Computed values

- TiWCo₄ intermetallic (F4̄3m, cubic): GGA-PBEsol density of states within about 0.4 eV of the Fermi energy 1.613 states/eV per atom, spin polarization near E_F -5.87 %, largest local spin magnetic moment μ_spin 0.229 Bohr magnetons
- CdHgSSe (P222₁, orthorhombic), 1/1 SL: PET-MAD-S 1.6 (machine-learned potential) K_0 51 GPa
- Mg₂TeSe (P4/mmm, tetragonal), 1/1 SL: GGA-PBE volumetric mass density 4.436 g/cm³, ⟨d_NN⟩ 2.872 Å, a 4.078 Å, lattice constant c 5.745 Å, average distance between Se and its 6 nearest neighbours 2.880 Å, average distance between Te and its 6 nearest neighbours 2.880 Å
- tungsten selenide (WSe₂), atomically thin sheet, bilayer, 0° twist, Se atop Se: GGA-PBE computed E_gap 1.48 eV
- CoPd₂Ni₂ intermetallic (R3m, rhombohedral): r2SCAN meta-GGA density of states within about 0.4 eV of the Fermi energy 1.075 states/eV per atom, spin polarization near E_F -71.34 %, largest local spin magnetic moment μ_spin 2.017 Bohr magnetons
- Zn₂SeS (P3m1, trigonal), 2/2 SL: GW (G0W0@PBE) computed E_gap 2.56 eV
- HfBiZn intermetallic (P4/mmm, tetragonal), 1/1 SL: r2SCAN meta-GGA formation enthalpy 0.05 eV/atom
- AlInGa2Sb4 (P-4m2), 2 + 2 superlattice: PET-OMat-S (machine-learned potential) formation enthalpy -0.12 eV/atom
- InAlPBi (P3m1): r2SCAN meta-GGA density of states within about 0.4 eV of the Fermi energy 0.211 states/eV per atom
- Cr₂S₂Se, atomically thin sheet, bilayer, 0° twist, S atop S: PBE+D3(BJ) (remark: doubtful: the reference from which the result counts may be unsound) bilayer E_bind per unit area 0.507 J/m^2
- In₂Ga₂P₂BiSb (P3m1, trigonal), 2/2 SL: DFT-LDA formation enthalpy -0.01 eV/atom
- CoIr intermetallic (P3̄m1, trigonal), 2/2 SL: GGA-PBEsol volumetric mass density 16.68 g/cm³, ⟨d_NN⟩ 2.489 Å, a 2.647 Å, lattice constant c 8.243 Å, average distance between Co and its 12 nearest neighbours 2.568 Å, average distance between Ir and its 12 nearest neighbours 2.646 Å
- In₂GaP₂Sb (P3m1, trigonal): PET-OMat-S (machine-learned potential) K_0 49 GPa
- Mg₂Zn₂SSe₂Te (Fmm2, orthorhombic), 1/1 SL: MACE-MPA-0 (machine-learned potential) Hill shear modulus 19.40 GPa, Young's modulus (Voigt–Reuss–Hill average) 51.34 GPa, highest phonon frequency at q = 0 for the cell used in the calculation 299.4 cm⁻¹
- titanium sulfide (TiS₂), atomically thin sheet, parallel bilayer, S-on-Ti stacking: DFT-LDA density of states within about 0.2 eV of the Fermi energy 0.170 states/eV per atom
- indium gallium oxide (InGaO₂), atomically thin sheet, 180°-twisted bilayer, O-on-O stacking: optB88-vdW (remark: doubtful: the smearing may have much effect on the result) electron affinity 7.40 eV
- tantalum arsenide (TaAs₂) (I4/mmm, tetragonal): WC density of states within about 0.4 eV of the Fermi energy 0.469 states/eV per atom
- magnesium cadmium zinc selenide (Mg₂CdZnSe₄) (C2/m, monoclinic): r2SCAN meta-GGA volumetric mass density 5.433 g/cm³, ⟨d_NN⟩ 2.718 Å, a 12.86 Å, b-axis length 3.884 Å, lattice constant c 6.744 Å, conventional-cell β 100.2 deg
- Sn4S2SeTe (Pm): DFT-LDA (remark: doubtful: it includes the strain energy of another functional's geometry) formation enthalpy -0.41 eV/atom
- AsSbSe₂Te, atomically thin sheet, bilayer, 0° twist, Se atop Se: r2SCAN meta-GGA (remark: doubtful) ionization energy 5.50 eV
- GaAlAsP (Pmm2, orthorhombic), 3/3 SL: HSE06@PBE computed E_gap 2.02 eV
- InGa₃As₂P₂ (Pm, monoclinic), 4/4 SL: HSE06@PBE computed E_gap 1.25 eV
- Ga₂TeSe, atomically thin sheet, parallel bilayer, Te-on-Ga stacking: rev-vdW-DF2 (remark: doubtful) electron affinity 4.88 eV
- Nb2AlC MAX phase (P63/mmc): GGA-PBE density of states within about 0.4 eV of the Fermi energy 0.384 states/eV per atom
- gallium aluminum indium oxide (Ga₂AlInO₆) (Pm, monoclinic), 2/2 SL: SevenNet-l3i5 (machine-learned potential) Hill shear modulus 52.06 GPa, Young's modulus (Voigt–Reuss–Hill average) 139.2 GPa, Poisson's ratio from the Hill-averaged bulk and shear moduli 0.337, longitudinal wave speed c_L in a polycrystal 6.229 km s⁻¹, polycrystalline transverse sound velocity 3.089 km s⁻¹, θ_D from elastic constants 457.5 K
- Ga₂SeS, atomically thin sheet, parallel bilayer, S-on-Ga stacking: PBEsol+D3 bilayer E_bind per unit area 0.372 J/m^2
- Ti₂Pt₂GeSi (P4̄m2, tetragonal): GW (G0W0@PBE) computed E_gap 1.26 eV
- BaSrZnMoO₆ (F4̄3m, cubic), 1/1 SL: HSE06@PBE computed E_gap 4.08 eV
- Bi₂Se₂Te, atomically thin sheet, parallel bilayer, Se-on-Bi stacking: PBE+D3(BJ) electron affinity 4.70 eV
- Pd₂GeSi (Pmc2₁, orthorhombic): GGA-PBE cell volume per atom 15.8 A^3/atom
- hafnium scandium nitride (HfScN₂) (P4/mmm, tetragonal), 1/1 SL: r2SCAN meta-GGA density of states within about 0.4 eV of the Fermi energy 0.206 states/eV per atom
- WSiGe (Cmmm, orthorhombic), 1/1 SL: r2SCAN+D3(BJ) formation enthalpy -0.12 eV/atom